First-principles data

gaseous Ni(O2CH), name: (formato)nickel / G0W0@ωB97X-D3(BJ)//ωB97X-D3(BJ) (remark: not checked against measurements) / E_B of occupied level 1 (numbered from the HOMO, degenerate levels grouped): 8.1 eV / E_B of occupied level 2 (numbered from the HOMO, degenerate levels grouped): 8.7 eV / E_B of occupied level 3 (numbered from the HOMO, degenerate levels grouped): 9.2 eV / E_B of occupied level 4 (numbered from the HOMO, degenerate levels grouped): 9.4 eV / E_B of occupied level 5 (numbered from the HOMO, degenerate levels grouped): 9.6 eV / E_B of occupied level 6 (numbered from the HOMO, degenerate levels grouped): 9.6 eV